Computed values

Crystal & Space group & Case & Functional & Result & lab value \\
\hline
RuIrTaSe6 & P1 & - & r2SCAN+rVV10 & crystal density 8.08 g/cm^3; energy relative to competing phases 114 meV per atom; cohesive energy 4.88 eV atom⁻¹ & - \\
GeMoO$_5$ & Pnma, no. 62 & - & r2SCAN+rVV10 & crystal density 4.32 g/cm^3; energy relative to competing phases 107 meV per atom; cohesive energy 5.38 eV atom⁻¹ & - \\
Ta2Bi2O & P4/nmm & - & r2SCAN+rVV10 & crystal density 12.77 g/cm^3; energy relative to competing phases 438 meV per atom; cohesive energy 5.38 eV atom⁻¹; N(E$_F$) 0.59 per eV per atom & - \\
W$_2$Mo$_2$Mn & C2/m, no. 12 & - & DFT (r2SCAN) & crystal density 13.26 g/cm^3; energy relative to competing phases 85 meV per atom; cohesive energy 6.01 eV atom⁻¹; N(E$_F$) 0.55 per eV per atom & - \\
YCuNiS4 & P21/m & - & r2SCAN+rVV10 & crystal density 4.73 g/cm^3; energy relative to competing phases 62 meV per atom; cohesive energy 4.74 eV atom⁻¹; N(E$_F$) 0.24 per eV per atom & - \\
Be(NO$_3$)$_2$ & I$\bar{4}$2d, no. 122 & - & r2SCAN+rVV10 & crystal density 1.19 g/cm^3; energy relative to competing phases 15 meV per atom; cohesive energy 4.23 eV atom⁻¹ & - \\
Fe$_5$SiB$_2$ & I4/mcm, no. 140 & - & DFT (r2SCAN) & crystal density 6.92 g/cm^3; energy relative to competing phases -3 meV per atom; cohesive energy 5.31 eV atom⁻¹; N(E$_F$) 0.52 per eV per atom & - \\
CoTiO$_4$ & I4$_1$md, no. 109 & - & r2SCAN+U & crystal density 4.93 g/cm^3; energy relative to competing phases 153 meV per atom & - \\
FeAlSb & F$\bar{4}$3m, no. 216 & - & r2SCAN+rVV10 & crystal density 6.26 g/cm^3; energy relative to competing phases 237 meV per atom; cohesive energy 3.77 eV atom⁻¹; N(E$_F$) 0.49 per eV per atom & - \\
Ba3Sc2P4 & C2/c & - & DFT (r2SCAN) & crystal density 3.95 g/cm^3; energy relative to competing phases 44 meV per atom; cohesive energy 4.49 eV atom⁻¹ & - \\
YInTiO$_5$ & C2/m, no. 12 & - & DFT (r2SCAN) & crystal density 5.60 g/cm^3; energy relative to competing phases 21 meV per atom; cohesive energy 6.25 eV atom⁻¹ & - \\
FeNiAs & P4/nmm, no. 129 & spin-paired calculation & DFT (r2SCAN) & crystal density 8.53 g/cm^3; cohesive energy 3.97 eV atom⁻¹; N(E$_F$) 1.997 per eV per atom & - \\
Ba$_3$B$_{19}$O$_7$ & Pmn2$_1$, no. 31 & spin-paired calculation & DFT (r2SCAN) & crystal density 4.17 g/cm^3; cohesive energy 6.33 eV atom⁻¹ & - \\
CrOsTcO6 & R3 & - & r2SCAN+U & crystal density 7.14 g/cm^3 & - \\
trimanganese silicide & Pm$\bar{3}$n, no. 223 & - & DFT (r2SCAN) & crystal density 6.29 g/cm^3; energy relative to competing phases 111 meV per atom; cohesive energy 3.76 eV atom⁻¹; N(E$_F$) 0.64 per eV per atom & Mn3Si (high temperature form): density = 6.6 g/cm³ (pycnometry) \\
Mg6As & Pmm2 & - & DFT (r2SCAN) & crystal density 2.28 g/cm^3; energy relative to competing phases 54 meV per atom; cohesive energy 2.11 eV atom⁻¹; N(E$_F$) 0.31 per eV per atom & - \\
Ba$_2$Bi$_2$OSe$_4$ & P2$_1$/m, no. 11 & - & DFT (r2SCAN) & crystal density 6.14 g/cm^3; energy relative to competing phases 52 meV per atom; cohesive energy 3.87 eV atom⁻¹ & - \\
zirconyl oxalate & Cccm, no. 66 & - & r2SCAN+rVV10 & crystal density 2.80 g/cm^3; energy relative to competing phases 107 meV per atom; cohesive energy 6.55 eV atom⁻¹ & - \\
NiMnS$_2$ & R3m, no. 160 & - & r2SCAN+rVV10 & crystal density 4.65 g/cm^3; energy relative to competing phases 115 meV per atom; cohesive energy 4.32 eV atom⁻¹; N(E$_F$) 0.29 per eV per atom & - \\
As2TeSe2 & P21/c & - & r2SCAN+D4 & crystal density 5.15 g/cm^3; energy relative to competing phases -3 meV per atom & - \\
Ta$_3$AgSi & P4/mbm, no. 127 & - & DFT (r2SCAN) & crystal density 12.92 g/cm^3; energy relative to competing phases 331 meV per atom; cohesive energy 6.34 eV atom⁻¹; N(E$_F$) 0.52 per eV per atom & - \\
CdAlGeAs$_3$ & P4/nmm, no. 129 & - & r2SCAN+rVV10 & crystal density 5.99 g/cm^3; energy relative to competing phases 269 meV per atom; cohesive energy 3.07 eV atom⁻¹; N(E$_F$) 0.42 per eV per atom & - \\
MnPd4H & Amm2 & - & DFT (r2SCAN) & crystal density 10.35 g/cm^3; energy relative to competing phases -3 meV per atom; cohesive energy 3.95 eV atom⁻¹; N(E$_F$) 0.44 per eV per atom & - \\
Ti$_{11}$CrGa$_6$ & P$\bar{6}$2m, no. 189 & - & DFT (r2SCAN) & crystal density 5.68 g/cm^3; energy relative to competing phases 120 meV per atom; cohesive energy 4.34 eV atom⁻¹; N(E$_F$) 0.72 per eV per atom & - \\
Zr5FeAu2 & Pnma & - & DFT (r2SCAN) & crystal density 9.32 g/cm^3; energy relative to competing phases 53 meV per atom; cohesive energy 5.33 eV atom⁻¹; N(E$_F$) 0.88 per eV per atom & - \\
CoGeNS$_2$ & P6$_3$/mmc, no. 194 & - & r2SCAN+rVV10 & crystal density 5.09 g/cm^3; energy relative to competing phases 149 meV per atom; cohesive energy 4.26 eV atom⁻¹ & - \\
CoAl2Si & P-3c1 & - & DFT (r2SCAN) & crystal density 4.49 g/cm^3; energy relative to competing phases 75 meV per atom; cohesive energy 4.42 eV atom⁻¹; N(E$_F$) 0.29 per eV per atom & - \\
Gd$_2$MgO$_4$ & P6$_3$/mmc, no. 194 & - & DFT (r2SCAN) & crystal density 7.04 g/cm^3; energy relative to competing phases 94 meV per atom; cohesive energy 6.43 eV atom⁻¹ & - \\
YMgCu$_4$ & F$\bar{4}$3m, no. 216 & - & DFT (r2SCAN) & crystal density 6.62 g/cm^3; energy relative to competing phases -33 meV per atom; cohesive energy 3.79 eV atom⁻¹; N(E$_F$) 0.39 per eV per atom & - \\
Mg$_4$BAsSe$_4$ & Cmc2$_1$, no. 36 & - & r2SCAN+rVV10 & crystal density 4.36 g/cm^3; energy relative to competing phases 90 meV per atom; cohesive energy 3.86 eV atom⁻¹; N(E$_F$) 0.01 per eV per atom & - \\
Mo$_9$Ge & I4$_1$/a, no. 88 & - & DFT (r2SCAN) & crystal density 10.05 g/cm^3; energy relative to competing phases 72 meV per atom; cohesive energy 5.45 eV atom⁻¹; N(E$_F$) 0.59 per eV per atom & - \\
CaNF & C2/m, no. 12 & - & DFT (r2SCAN) & crystal density 2.95 g/cm^3; energy relative to competing phases 28 meV per atom; cohesive energy 5.00 eV atom⁻¹ & - \\